First-principles data

When the gas-phase insertion reaction of SiHCl with HfI4 giving Hf(SiHClI)I3 is calculated with ωB97M-V//ωB97X-D3(BJ) (remark: this method missed its lab check on transition metals' reaction enthalpies; the bond is only partly broken in the product), the ΔHr(T = 298 K) is -98.9 kJ mol⁻¹, the Gibbs free energy of reaction at 100 °C and 1 bar is -42.3 kJ mol⁻¹, the Gibbs free energy of reaction at 200 °C and 1 bar is -26.5 kJ mol⁻¹, the Gibbs free energy of reaction at 300 °C and 1 bar is -10.9 kJ mol⁻¹ and the Gibbs free energy of reaction at 400 °C and 1 bar is 4.7 kJ mol⁻¹. We ran PW6B95-D3(BJ)//ωB97X-D3(BJ) on the gas-phase protolysis TiF4 + CH3CH2OH → Ti(CH3CH2O)F3 + HF (remark: the same calculation in ωB97M-V missed its lab check on transition metals' reaction enthalpies) and found that its ΔHr(T = 298 K) is 15.3 kJ mol⁻¹. We ran ωB97M-V//ωB97X-D3(BJ) on the protolytic ligand substitution of VCl4(g) with (CH3)3CNH2(g) that produces V((CH3)3CNH)Cl3(g) and releases HCl(g) (remark: this method missed its lab check on transition metals' reaction enthalpies) and found that its ΔHr(T = 298 K) is -6.2 kJ mol⁻¹, its Gibbs free energy of reaction at 100 °C and 1 bar is -2.0 kJ mol⁻¹, its Gibbs free energy of reaction at 200 °C and 1 bar is -0.4 kJ mol⁻¹, its Gibbs free energy of reaction at 300 °C and 1 bar is 1.1 kJ mol⁻¹ and its Gibbs free energy of reaction at 400 °C and 1 bar is 2.6 kJ mol⁻¹. We ran PW6B95-D3(BJ)//ωB97X-D3(BJ) on the gas-phase protolysis Pt(CH3)2(cod) + CH3CH2OH → Pt(CH3CH2O)(CH3)(cod) + CH4 (cod: 1,5-cyclooctadiene) (remark: the same calculation in ωB97M-V missed its lab check on transition metals' reaction enthalpies) and found that its ΔHr(T = 298 K) is -33.7 kJ mol⁻¹. We ran ωB97M-V//ωB97X-D3(BJ) on the reaction of Si(OCH3)3(OH) with H2O to form Si(OCH3)2(OH)2 and CH3OH in the gas phase and found that its ΔHr(T = 298 K) is 3.6 kJ mol⁻¹, its Gibbs free energy of reaction at 100 °C and 1 bar is -1.9 kJ mol⁻¹, its Gibbs free energy of reaction at 200 °C and 1 bar is -3.9 kJ mol⁻¹, its Gibbs free energy of reaction at 300 °C and 1 bar is -6.1 kJ mol⁻¹ and its Gibbs free energy of reaction at 400 °C and 1 bar is -8.3 kJ mol⁻¹. We ran PW6B95-D3(BJ)//ωB97X-D3(BJ) on the gas-phase ligand exchange RuH(O)F3 + SiH4 → RuH2(O)F2 + SiH3F (remark: not checked against measurements; a species has a lower, rearranged form) and found that its ΔHr(T = 298 K) is -158.7 kJ mol⁻¹. When the vapor-phase conversion of Ti(CH3)I3 and Al(CH3)3 into Ti(CH3)2I2 and Al(CH3)2I by exchange of ligands is calculated with CCSD(T)//ωB97X-D3(BJ) (remark: not checked against measurements), the ΔHr(T = 298 K) is 13.4 kJ mol⁻¹. When the vapor-phase conversion of SiH2I2 and AlI3 into SiHI3 and AlHI2 by exchange of ligands is calculated with PBE0-D3(BJ)//ωB97X-D3(BJ) (remark: not checked against measurements), the ΔHr(T = 298 K) is 62.4 kJ mol⁻¹. When the gas-phase protolysis Ni(CH2CHCH2)Cp + CH3CH2OH → Ni(CH3CH2O)Cp + CH3CHCH2 is calculated with r2SCAN-D4//ωB97X-D3(BJ) (remark: the same calculation in ωB97M-V missed its lab check on transition metals' reaction enthalpies), the ΔHr(T = 298 K) is 41.6 kJ mol⁻¹. When the gas-phase protolysis Ru(Me-amd)2(CO)2 + H2O2 → Ru(Me-amd)(OOH)(CO)2 + HMe-amd (HMe-amd: N,N'-dimethylacetamidine, Me-amd: N,N'-dimethylacetamidinate) is calculated with r2SCAN-D4//ωB97X-D3(BJ) (remark: the same calculation in ωB97M-V missed its lab check on transition metals' reaction enthalpies), the ΔHr(T = 298 K) is 50.5 kJ mol⁻¹. When the gas-phase abstraction Cu(iPr-amd) + NH2 → Cu(CH3CH(CH3)NC(CH3)NC(CH3)CH3) + NH3 (iPr-amd: N,N'-diisopropylacetamidinate) is calculated with PBE0-D3(BJ)//ωB97X-D3(BJ) (remark: the same calculation in ωB97M-V missed its lab check on transition metals' reaction enthalpies), the ΔHr(T = 298 K) is -118.4 kJ mol⁻¹. We ran CCSD(T)//ωB97X-D3(BJ) on the protolytic ligand substitution of InCl3(g) with CH3CH(CH3)OH(g) that produces In(CH3CH(CH3)O)Cl2(g) and releases HCl(g) and found that its ΔHr(T = 298 K) is 65.2 kJ mol⁻¹. When the gas-phase protolysis WHCp2Cl + HCl → WCp2Cl2 + H2 is calculated with PW6B95-D3(BJ)//ωB97X-D3(BJ) (remark: the same calculation in ωB97M-V missed its lab check on transition metals' reaction enthalpies), the ΔHr(T = 298 K) is -47.3 kJ mol⁻¹. We ran PW6B95-D3(BJ)//ωB97X-D3(BJ) on the vapor-phase conversion of WOF4 and SiH2I2 into WOF3I and SiH2FI by exchange of ligands (remark: not checked against measurements) and found that its ΔHr(T = 298 K) is -19.1 kJ mol⁻¹. We ran PW6B95-D3(BJ)//ωB97X-D3(BJ) on the gas-phase ligand exchange SiH2Br2 + SiH4 → SiH3Br + SiH3Br (remark: not checked against measurements) and found that its ΔHr(T = 298 K) is 4.1 kJ mol⁻¹. When the reaction of SiF(OCH3)3 with CH3OH to form Si(OCH3)4 and HF in the gas phase is calculated with r2SCAN-D4//ωB97X-D3(BJ), the ΔHr(T = 298 K) is 39.6 kJ mol⁻¹. We ran r2SCAN-D4//ωB97X-D3(BJ) on the gas-phase abstraction MoCp2Cl2 + SiH3 → MoCp2Cl + SiH3Cl (remark: the same calculation in ωB97M-V missed its lab check on transition metals' reaction enthalpies) and found that its ΔHr(T = 298 K) is -152.9 kJ mol⁻¹. We ran r2SCAN-D4//ωB97X-D3(BJ) on the gas-phase protolysis SiH(CH3)(NH2)2 + NH3 → SiH(NH2)3 + CH4 and found that its ΔHr(T = 298 K) is -70.9 kJ mol⁻¹. We ran ωB97M-V//ωB97X-D3(BJ) on the gas-phase abstraction pathway from RuH2(PF3)4 + CH3 to RuH(PF3)4 + CH4 (remark: this method missed its lab check on transition metals' reaction enthalpies) and found that its ΔHr(T = 298 K) is -113.5 kJ mol⁻¹, its Gibbs free energy of reaction at 100 °C and 1 bar is -111.6 kJ mol⁻¹, its Gibbs free energy of reaction at 200 °C and 1 bar is -110.7 kJ mol⁻¹, its Gibbs free energy of reaction at 300 °C and 1 bar is -109.6 kJ mol⁻¹ and its Gibbs free energy of reaction at 400 °C and 1 bar is -108.3 kJ mol⁻¹. When gas-phase HI activation by NiCl2 through oxidative addition to yield NiHCl2I is calculated with PBE0-D3(BJ)//ωB97X-D3(BJ) (remark: the same calculation in ωB97M-V missed its lab check on transition metals' reaction enthalpies; spin-contaminated; a species has a lower, rearranged form), the ΔHr(T = 298 K) is 119.7 kJ mol⁻¹. We ran CCSD(T)//ωB97X-D3(BJ) on the vapor-phase conversion of Ti(CH3)Cl3 and Zn(C2H5)2 into Ti(C2H5)(CH3)Cl2 and Zn(C2H5)Cl by exchange of ligands (remark: not checked against measurements) and found that its ΔHr(T = 298 K) is 9.5 kJ mol⁻¹. When the reaction of SiCl2F2 with HF to form SiClF3 and HCl in the gas phase is calculated with r2SCAN-D4//ωB97X-D3(BJ), the ΔHr(T = 298 K) is -57.4 kJ mol⁻¹. We ran ωB97M-V//ωB97X-D3(BJ) on the gas-phase protolysis WH2Cp2 + PH3 → WH2(PH2)Cp + CpH (remark: this method missed its lab check on transition metals' reaction enthalpies) and found that its ΔHr(T = 298 K) is 236.9 kJ mol⁻¹, its Gibbs free energy of reaction at 100 °C and 1 bar is 218.2 kJ mol⁻¹, its Gibbs free energy of reaction at 200 °C and 1 bar is 213.0 kJ mol⁻¹, its Gibbs free energy of reaction at 300 °C and 1 bar is 207.9 kJ mol⁻¹ and its Gibbs free energy of reaction at 400 °C and 1 bar is 202.6 kJ mol⁻¹. When the reaction of RuCl4 with HCOOH to form Ru(HCOO)Cl3 and HCl in the gas phase is calculated with PBE0-D3(BJ)//ωB97X-D3(BJ) (ωB97X-V for some structures) (remark: the same calculation in ωB97M-V missed its lab check on transition metals' reaction enthalpies; a ground state's spin is unsure), the ΔHr(T = 298 K) is 20.1 kJ mol⁻¹. When the gas-phase abstraction Pt(CH3)2(cod) + NH2 → Pt(CH2)(CH3)(cod) + NH3 (cod: 1,5-cyclooctadiene) is calculated with PW6B95-D3(BJ)//ωB97X-D3(BJ) (remark: the same calculation in ωB97M-V missed its lab check on transition metals' reaction enthalpies), the ΔHr(T = 298 K) is -43.5 kJ mol⁻¹. When the reaction of MoO2Br2 with CH3CH2OH to form MoO2(CH3CH2O)Br and HBr in the gas phase is calculated with ωB97M-V//ωB97X-D3(BJ) (remark: this method missed its lab check on transition metals' reaction enthalpies), the ΔHr(T = 298 K) is 1.7 kJ mol⁻¹, the Gibbs free energy of reaction at 100 °C and 1 bar is 8.0 kJ mol⁻¹, the Gibbs free energy of reaction at 200 °C and 1 bar is 10.2 kJ mol⁻¹, the Gibbs free energy of reaction at 300 °C and 1 bar is 12.3 kJ mol⁻¹ and the Gibbs free energy of reaction at 400 °C and 1 bar is 14.5 kJ mol⁻¹. When the gas-phase protolysis ScBr3 + (CH3)3CNH2 → Sc((CH3)3CNH)Br2 + HBr is calculated with PW6B95-D3(BJ)//ωB97X-D3(BJ) (remark: the same calculation in ωB97M-V missed its lab check on transition metals' reaction enthalpies), the ΔHr(T = 298 K) is 81.6 kJ mol⁻¹. We ran ωB97M-V//ωB97X-D3(BJ) on the gas-phase protolysis NbH3Cp2 + HI → NbH3CpI + CpH (remark: this method missed its lab check on transition metals' reaction enthalpies) and found that its ΔHr(T = 298 K) is 92.7 kJ mol⁻¹, its Gibbs free energy of reaction at 100 °C and 1 bar is 72.2 kJ mol⁻¹, its Gibbs free energy of reaction at 200 °C and 1 bar is 67.2 kJ mol⁻¹, its Gibbs free energy of reaction at 300 °C and 1 bar is 62.3 kJ mol⁻¹ and its Gibbs free energy of reaction at 400 °C and 1 bar is 57.6 kJ mol⁻¹. We ran ωB97M-V//ωB97X-D3(BJ) on Sc(N(CH3)2)3 + CH3 → Sc(CH3NCH2)(N(CH3)2)2 + CH4 in the gas phase (remark: this method missed its lab check on transition metals' reaction enthalpies) and found that its ΔHr(T = 298 K) is -99.3 kJ mol⁻¹, its Gibbs free energy of reaction at 100 °C and 1 bar is -101.0 kJ mol⁻¹, its Gibbs free energy of reaction at 200 °C and 1 bar is -101.3 kJ mol⁻¹, its Gibbs free energy of reaction at 300 °C and 1 bar is -101.5 kJ mol⁻¹ and its Gibbs free energy of reaction at 400 °C and 1 bar is -101.6 kJ mol⁻¹. We ran ωB97M-V//ωB97X-D3(BJ) on the gas-phase ligand exchange NiCp(NO) + AlH3 → NiH(NO) + AlH2Cp (remark: not checked against measurements; spin-contaminated) and found that its ΔHr(T = 298 K) is 118.0 kJ mol⁻¹, its Gibbs free energy of reaction at 100 °C and 1 bar is 98.1 kJ mol⁻¹, its Gibbs free energy of reaction at 200 °C and 1 bar is 92.5 kJ mol⁻¹, its Gibbs free energy of reaction at 300 °C and 1 bar is 86.8 kJ mol⁻¹ and its Gibbs free energy of reaction at 400 °C and 1 bar is 81.0 kJ mol⁻¹. We ran PW6B95-D3(BJ)//ωB97X-D3(BJ) on the gas-phase oxidative addition Ir(hfac)(CO)2 + NH3 → IrH(hfac)(NH2)(CO)2 (hfac: hexafluoroacetylacetonate) (remark: the same calculation in ωB97M-V missed its lab check on transition metals' reaction enthalpies) and found that its ΔHr(T = 298 K) is 58.4 kJ mol⁻¹. We ran ωB97M-V//ωB97X-D3(BJ) on the gas-phase ligand exchange ReCl5 + SiH3N(CH3)2 → Re(N(CH3)2)Cl4 + SiH3Cl (remark: not checked against measurements; strong spin-orbit coupling is left out) and found that its ΔHr(T = 298 K) is -104.0 kJ mol⁻¹, its Gibbs free energy of reaction at 100 °C and 1 bar is -102.7 kJ mol⁻¹, its Gibbs free energy of reaction at 200 °C and 1 bar is -101.8 kJ mol⁻¹, its Gibbs free energy of reaction at 300 °C and 1 bar is -100.8 kJ mol⁻¹ and its Gibbs free energy of reaction at 400 °C and 1 bar is -99.8 kJ mol⁻¹.